gaseous Zr(OiPr)3 (name: triisopropoxozirconium) was studied in binary-encounter-Bethe (BEB) theory on G0W0 levels//ωB97X-D3(BJ) (remark: not checked against measurements), where its electron-impact total ionization cross section (TICS) at 50 eV equals 35.3 Å², its electron-impact total ionization cross section (TICS) at 70 eV equals 37.4 Å², its electron-impact total ionization cross section (TICS) at 100 eV equals 36.6 Å², its electron-impact total ionization cross section (TICS) at 200 eV equals 29.3 Å², its electron-impact total ionization cross section (TICS) at 500 eV equals 17.3 Å² and its electron-impact total ionization cross section (TICS) at 1000 eV equals 10.5 Å².
aqueous [Ru(NO3)(OH)3(H2O)2] (octahedral, triplet, ligand bound by 1 O; ligand, in any protonation state: nitrate) was studied in B3LYP-D4/C-PCM with no outer waters, where its r(Ru–O_lig) equals 2.113 angstrom, its shortest Ru–O(hydroxo) bond distance equals 1.887 angstrom, its Ru–OH bond length (max) equals 1.923 angstrom, its shortest Ru–OH2 bond length equals 2.129 angstrom and its largest Ru–Ow bond distance equals 2.151 angstrom.
Within rev-vdW-DF2, Ti(CH3)2Cp adsorbed on Si/Ti-terminated Ti5Si3(0001) (remark: the program warned about an electronic state) is found to have a shortest interfacial Ti–Si bond, adsorbate Ti to surface Si of 2.62 angstrom, a nearest-neighbour distance from adsorbate Ti to surface Ti of 2.69 angstrom, a shortest interfacial C–Ti bond, adsorbate C to surface Ti of 2.19 angstrom, a shortest interfacial H–Ti bond, adsorbate H to surface Ti of 2.13 angstrom, a longest Ti–C bond in the adsorbed species of 2.56 angstrom and a longest intra-adsorbate C-C bond length of 1.55 angstrom.
IrSi [Pnma] (MnP-type structure, axes b < a < c, in tension along [001], other stresses relaxed) was studied in r2SCAN meta-GGA, where its relative change in volume ΔV/V0 under 1% tensile strain equals 0.1 %, its relative change in volume ΔV/V0 under 2.5% tensile strain equals 0.3 %, its relative change in volume ΔV/V0 under 5% tensile strain equals 0.6 %, its relative change in volume ΔV/V0 under 7.5% tensile strain equals 1.1 %, its relative change in volume ΔV/V0 under 10% tensile strain equals 1.6 % and its relative change in volume ΔV/V0 under 12.5% tensile strain equals 2.2 %.
Within RPBE//rev-vdW-DF2, SiHCl2 adsorbed on the F-precovered (14.5 nm⁻²), Si-terminated (112) surface of tetragonal MoSi2 (surface cell area 1.24 nm²) (remark: the same calculation in rev-vdW-DF2 missed its lab check on clean surfaces; the surface itself rearranges; the layer rearranges into a higher form than its reference, and a lower one may exist; an adsorbed state may be short-lived; the layer has a lower arrangement that the search missed; may include a further rebuilding of the surface) is found to have a ΔE_form with HCl, SiH4 and H2 gases as the energy reference of -0.12 eV and a ΔΔE_ads vs. clean surface (positive = weaker binding) of 1.79 eV.
Within LAK on r2SCAN geometries, a Ga atom (bonded to 4 O; 1.79 Å from the defect) at an O vacancy (charge +2; the missing O was bonded to 1 In and 2 Ga; nearest metals Ga at 1.7 Å, Ga at 1.8 Å, In at 2.1 Å, Ga at 2.9 Å and Ga at 3.2 Å) in amorphous indium-gallium oxide (1:1 In:Ga) (remark: such values missed their lab check; a learned potential made the glass; includes a lasting rearrangement of the glass) is found to have a ⁷¹Ga NMR quadrupolar coupling parameter C_Q of -12.3 MHz.
Within r2SCAN with half a core hole, an O atom (neighbours Ga at 1.83 Å (which has 4 O), Ga at 1.85 Å (4 O), Zn at 2.14 Å (4 O); 3.19 Å from the defect) at an O vacancy (charge 0; the missing O was bonded to 1 In and 2 Zn; nearest metals Zn at 1.9 Å, Zn at 2.0 Å, Ga at 2.7 Å, In at 2.7 Å and Zn at 3.5 Å) in amorphous mixed oxide of indium, gallium and zinc in the atomic proportions 1:1:2 (convolved with a 1 eV broadening function, energies calibrated on the observed peak of ZnO) (remark: not checked against measurements; a learned potential made the glass) is found to have an oxygen K-edge photoabsorption cross section at peak 1 of 4 of 1.19 Mb, a cross section at the 2nd of 4 maxima in the O K-edge NEXAFS of 1.15 Mb, an O K-edge absorption cross section at the 3rd of 4 peaks of 0.82 Mb and an O K-edge XAS peak cross-section (peak 4 of 4) of 0.61 Mb.
Within RPBE//r2SCAN+rVV10, the reaction H2(g) + Cl* → H* + HCl(g) (exchange with a surface group; the molecule's H atom bonds to the surface group's Cl atom, and the rest of the molecule stays on the surface) at a surface In atom on otherwise clean InP(111)A-2×2 (a neighbouring P bears H, 1.80 nm² cell) (remark: not checked against measurements; the products lie above the transition state; the saddle covers only part of the step) is found to have an activation barrier from the start of the path of 0.44 eV, an energy of the transition state above the separated reactants of 0.46 eV and an Ea,overall incl. desorption (largest energy increase from any state to a later one) of 1.15 eV.
gaseous ZnMe(StBu) (name: (tert-butanethiolato)(methyl)zinc) was studied in binary-encounter-Bethe (BEB) theory on Hartree-Fock orbitals with an ωB97M-V threshold (remark: this method missed its lab check), where its peak electron-impact total ionization cross section (TICS) equals 20.1 Å².
cubic SrTiO3:Nb (Pm-3m) with Nb_Ti on 3.7% of Ti sites, 6.2×10²⁰ cm⁻³ (periodic dopants in charge state q = 0, undoped lattice parameters from r2SCAN, w/o SOC) was studied in LAK on r2SCAN geometries (remark: not checked against measurements; forms that distort the whole host were lower), where its Fermi level relative to the conduction band minimum in the rigid-band model of the undoped host with the same number of electrons equals 0.108 eV and its rigid-band density of states at the Fermi level of the undoped host at the same electron concentration equals 9.5e+21 per eV per cm³.
The recoil ejection of HCl from the surface of a-HfO2, initially bare, after adding HCl at 10.0 nm⁻² (centre-of-mass kick of 0.4014 eV on HCl away from the surface along its normal, not covalently bonded, Cl lying 1.31 Å below the highest atom, 1.19 nm² cell, 0 K, single run) was studied in r2SCAN molecular dynamics (remark: may be off, as the trajectory didn't conserve energy well; a learned potential made the glass), where its HCl displacement along the outward normal at t = 355.3 fs equals 3.51 angstrom and its HCl displacement along the outward normal at t = 434.8 fs equals 4 angstrom.
An ordered monolayer of the phosphonic acid C6H6F9O3P (R-PO(OH)2 → RPO3H* + ½ H2, R = 1H,1H,2H,2H-perfluorohexyl) on bare Ru(0001) substrate was studied in rev-vdW-DF2 (remark: this kind of calculation missed its lab check), where its molecular areal density of lowest energy per molecule (candidates 2.27, 2.65 and 3.17) equals 3.17 molecules/nm².
CH3NC(CH3)NCH2 on Co/Si-terminated CoSi2(110) was studied in detailed balance with unit sticking on r2SCAN+rVV10//rev-vdW-DF2 (remark: the same calculation in rev-vdW-DF2 missed its lab check on binding energies), where its lg(k_des/s⁻¹) at T = 200 °C equals -19.3, its lg(k_des/s⁻¹) at T = 300 °C equals -12.5 and its lg(k_des/s⁻¹) at T = 400 °C equals -7.8.
A F interstitial in cubic In2O3 (charge 0, C1 symmetry, local vibrational mode: the 2nd highest of 2, in a phonon gap) was studied in HSE06 at r2SCAN's lattice (remark: its lab check passed, but had no case like this), where its harm. freq. equals 269 cm^-1.
The band of the O-C stretch of CH3 bonded to O (the higher in wavenumber of 2 such; one mode per cell) at the reacting site after the step O-Hf(OMe)3* → O-HfH(OMe)2* + H2C=O (earlier: Hf(OMe)4 monomer binds at O-H and loses OMe as MeOH) on OH-terminated α-cristobalite SiO2(101) with 4.9 single Si-OH groups per nm² (cell area 1.6 nm²) was studied in DFT (PBEsol) (remark: not checked against measurements; another conformer than in r2SCAN+rVV10; the product may have lower forms), where its IR band intensity per simulation cell (electric field along the surface normal) equals 9.0 km/mol.
An N atom (bonded to 1 H at 1.03 Å and 2 Si at 1.72 to 1.75 Å; 2.5 Å from the defect's centre; 2.6 Å into the amorphous Si3N4 from the interface at the metal face (0001) of Al0.25Ga0.75N) at an N dangling bond (backed by two Si and one Ga) (charge 0; spin moment 1 μB; 1.1 Å into the amorphous Si3N4 from the interface at the metal face (0001) of Al0.25Ga0.75N) in a stack of Si3N4 on polar-face Al0.25Ga0.75N was studied in HSE06 ΔSCF (remark: atoms' shifts narrowly missed their lab check; one small model of the interface; the mean of any spin-split line; includes this model's interface dipole), where its EB(N 1s) − ⟨EB⟩(N 1s inside defect-free Al0.25Ga0.75N) equals 0.31 eV.
Cl_O in amorphous In-Ga-Zn-O (In:Ga:Zn = 4:2:3) was studied in HISS (remark: a learned potential made the glass; not checked against measurements), where its O vacancy filling energy standard deviation across sites (½Cl2 as the source, initial charge 0, final charge +1, Fermi energy at the CBM) equals 0.23 eV and its O vacancy filling energy standard deviation across sites (½Cl2 as the source, initial charge +2, final charge +1, Fermi energy at the CBM) equals 0.58 eV.
Within r2SCAN+rVV10, the reaction O-Zr(NEtMe)3* + H2O → O-Zr(NEtMe)2(OH)* + HNEtMe (co-reactant's ligand exchange; following O-H* + Zr(NEtMe)4 → O-Zr(NEtMe)3* + HNEtMe; the grafted Zr is bonded to one O and two OH of the surface) on hydroxylated α-phase Al2O3(0001) at 15.3 bridging OH per nm² (1.37 nm² supercell) is found to have a highest occupied level of the slab relative to the vacuum level before the reaction of -4.56 eV, an E_LUMO − E_vac of the slab before reaction of -0.84 eV, a highest occupied level of the slab relative to the vacuum level after the reaction and removal of any gaseous product of -4.72 eV and an E_LUMO of the reacted slab vs. vacuum (any gas-phase product removed) of -1.06 eV.
(Sc, H)-codoped Pbcn HfO2 with 3.12% of the cations replaced by Sc and 1.56% of the anions by H (no applied stress, one SQS realization with cell contents Hf31ScO63H) was studied in r2SCAN meta-GGA (remark: not checked against measurements), where its calculated band gap (counting any defect levels) equals 5.25 eV.
One Ne atom in amorphous Zr2Al2O7 (at one cell's lowest site, centred 2.55 Å from the nearest atom of the undisturbed glass, closest contact Ne to O 2.59 Å) was studied in r2SCAN+rVV10 (remark: not checked against measurements; a learned potential made the glass), where its insertion energy (from the gas phase, negative when bound) equals 0.12 eV and its ZPE term in the dissolution energy equals 0.03 eV.
Re diffusing interstitially in WSi2 [I4/mmm] was studied in r2SCAN meta-GGA (remark: not checked against measurements; may not be converged with the cell's size), where its transition-state solution energy of Re, highest saddle, vs. elemental bulk Re equals 9.69 eV.
an extra P atom in amorphous Ta36Si14N50 (relaxed from the largest voids, mean over sites) was studied in PBEsol on r2SCAN geometries (remark: not checked against measurements; a learned potential made the glass; the glass settled further at some sites; an estimate, as the glass settled further at some sites), where its solution energy referenced to bulk P equals 0.11 eV.
Within LAK on r2SCAN geometries, a Zn atom (bonded to 5 O; 3.52 Å from the defect) at an O vacancy with one H 4.2 Å away (charge -1; as H on metal; the missing O was bonded to 4 Zn; the metals nearest to the vacant site are Zn at 1.5 Å, Zn at 1.7 Å, In at 2.1 Å, Zn at 2.7 Å and Zn at 3.3 Å) in amorphous In-Ga-Zn oxide (In:Ga:Zn = 1:1:4) (remark: such values missed their lab check; a learned potential made the glass; it may ionize in a larger cell; metals trap two of the electrons, and in HSE06 such forms are almost never as stable as charge +1) is found to have a QCC C_Q for Zn-67 of -9.1 MHz.
A free-standing 1.07 nm thick (111) film of ScAl [Pm-3m] (11 atomic layers, both faces Al-terminated) was studied in r2SCAN meta-GGA, where its relaxed interlayer distance between layers 1 and 2 from the top equals 0.784 angstrom, its relaxed interlayer distance between layers 2 and 3 from the top equals 0.898 angstrom and its relaxed interlayer distance between layers 3 and 4 from the top equals 1.109 angstrom.